DFT results

Oxygen-site chlorine in O₅V₂ (Pnma, orthorhombic) (Wyck. 4c, x/a = 0.29, y/b = 0.25, z/c = 0.88) was studied in HSE06 hybrid DFT, where its ε(1+/0) − Ev equals 2.43 eV and its Ec − ε(1+/0) equals 1.13 eV.

Within HSE06 hybrid DFT, the arsenic-carbon pair (As_Si–Cᵢ) in Si is found to have an ε(1+/0) − Ev of 0.68 eV, an Ec − ε(1+/0) of 0.46 eV, an ε(0/1-) − Ev of 0.82 eV and an Ec − ε(0/1-) of 0.33 eV.

Tb on Zn's site in ZnTe (F-43m) was studied in r²SCAN+rVV10 with HSE06 band edges (remark: 4f levels left out), where its ε(1+/1-) − Ev equals 2.03 eV and its Ec − ε(1+/1-) equals 0.29 eV.

Antisite strontium on the indium sublattice in CaFe2O4-type In₂O₄Sr (Wyck. 4c, x/a = 0.07, y/b = 0.25, z/c = 0.39) was studied in r²SCAN with HSE06 band edges, where its ε(0/1-) − Ev equals 1.12 eV and its Ec − ε(0/1-) equals 2.34 eV.

P on S's site in KDyS2 (R-3m) was studied in r²SCAN+rVV10 with HSE06 band edges (remark: 4f levels left out), where its ε(3+/2+) − Ev equals 0.41 eV, its Ec − ε(3+/2+) equals 2.80 eV, its ε(2+/1+) − Ev equals 0.56 eV, its Ec − ε(2+/1+) equals 2.66 eV, its ε(1+/0) − Ev equals 0.65 eV and its Ec − ε(1+/0) equals 2.56 eV.

Interstitial sodium in HKNa₂O₂ (I4mm, tetragonal) was studied in HSE06 hybrid DFT, where its ε(1+/0) − Ev equals 3.80 eV and its Ec − ε(1+/0) equals 0.04 eV.

Tin-site thulium in ordered Sn₀.₅Ge₀.₅O₂ (Cmmm, orthorhombic) was studied in r²SCAN with HSE06 band edges (remark: further charges may be stable; 4f levels left out), where its ε(0/1-) − Ev equals 0.78 eV and its Ec − ε(0/1-) equals 2.19 eV.

Within PBE0, Ca on Zr's site next to Ca on Zr's site in monoclinic ZrO2 (P21/c) (remark: the host may rearrange around Ca_Zr–Ca_Zr(-2)) is found to have an ε(2-/4-) − Ev of 2.37 eV.

Within DD-RSH-CAM, a vacant bromine site in AuBr₄Rb (P2₁/c, monoclinic) (4e (0.46, 0.7, 0.33)) is found to have an ε(1+/0) − Ev of 1.33 eV, an Ec − ε(1+/0) of 2.08 eV, an ε(0/1-) − Ev of 2.87 eV and an Ec − ε(0/1-) of 0.55 eV.

Within HSE06 hybrid DFT, interstitial titanium in tetragonal O₃PbTi (P4mm, tetragonal) is found to have an ε(4+/3+) − Ev of 1.55 eV and an Ec − ε(4+/3+) of 1.57 eV.

Within HSE06 hybrid DFT, hydrogen at an interstitial site in ordered BeTe₀.₇₅Se₀.₂₅ (P4̄m2, tetragonal) is found to have an ε(1+/1-) − Ev of 0.95 eV and an Ec − ε(1+/1-) of 1.67 eV.

Within HSE06 hybrid DFT, arsenic-site oxygen in ordered GaAs₀.₇₅P₀.₂₅ (P4̄3m, cubic) is found to have an ε(1+/1-) − Ev of 1.02 eV and an Ec − ε(1+/1-) of 0.65 eV.

Within HSE06 hybrid DFT, a vacant nitrogen site in ordered In₀.₂₅Ga₀.₇₅N (P3m1, trigonal) (Wyckoff position 1b at (1/3, 2/3, 0.92)) (remark: further charges may be stable) is found to have an ε(1+/0) − Ev of 1.84 eV and an Ec − ε(1+/0) of 0.02 eV.

Within HSE06 hybrid DFT, antisite nitrogen on the germanium sublattice in BeGeN₂ (Pna2₁, orthorhombic) is found to have an ε(1+/0) − Ev of 1.95 eV, an Ec − ε(1+/0) of 3.08 eV, an ε(0/1-) − Ev of 2.82 eV and an Ec − ε(0/1-) of 2.21 eV.

Within r²SCAN with HSE06 band edges, calcium-site lithium in CaO₄Sc₂ (Cmcm, orthorhombic) is found to have an ε(0/1-) − Ev of 0.90 eV and an Ec − ε(0/1-) of 3.59 eV.

Oxygen-site nitrogen in O₈SrTe₃ (P4₂/m, tetragonal) (Wyckoff 4j, x = 0.32, y = 0.95, z = 0) was studied in r²SCAN with HSE06 band edges (remark: further charges may be stable), where its ε(3+/0) − Ev equals 1.11 eV, its Ec − ε(3+/0) equals 2.62 eV, its ε(0/1-) − Ev equals 1.38 eV and its Ec − ε(0/1-) equals 2.34 eV.

Within HSE06 hybrid DFT, antisite fluorine on the sulfur sublattice in AcFS (P4/nmm, tetragonal) is found to have an ε(1+/0) − Ev of 2.89 eV and an Ec − ε(1+/0) of 0.02 eV.

Barium-site potassium in yavapaiite-type BaGeO₈P₂ (C2/m, monoclinic) was studied in r²SCAN with HSE06 band edges (remark: further charges may be stable), where its ε(0/1-) − Ev equals 1.31 eV and its Ec − ε(0/1-) equals 5.23 eV.

Within HSE06 hybrid DFT, scandium-site magnesium in In₃Sc₂Se₆Y (C2/m, monoclinic) is found to have an ε(0/1-) − Ev of 0.00 eV and an Ec − ε(0/1-) of 0.73 eV.

Within DD-RSH-CAM, hydrogen at an interstitial site in Ca₂SrTe₃ (Immm, orthorhombic) is found to have an ε(1+/1-) − Ev of 1.34 eV and an Ec − ε(1+/1-) of 1.43 eV.

Interstitial oxygen in BaO₄Y₂ (Pnma, orthorhombic) was studied in HSE06 hybrid DFT (remark: further charges may be stable), where its ε(0/2-) − Ev equals 2.73 eV and its Ec − ε(0/2-) equals 2.12 eV.

Cadmium-site indium in ordered CdTe₀.₇₅Se₀.₂₅ (P4̄3m, cubic) was studied in r²SCAN+rVV10 with HSE06 band edges, where its ε(1+/0) − Ev equals 1.43 eV and its Ec − ε(1+/0) equals 0.01 eV.

Within r²SCAN with HSE06 band edges, a vacant silver site in ordered AgGaSe₀.₅S₁.₅ (C2, monoclinic) is found to have an ε(0/1-) − Ev of 0.08 eV and an Ec − ε(0/1-) of 1.95 eV.

Within HSE06 hybrid DFT, hafnium-site gadolinium in HfO₂ (Pca2₁, orthorhombic) (remark: 4f levels left out) is found to have an ε(1+/1-) − Ev of 0.69 eV and an Ec − ε(1+/1-) of 5.40 eV.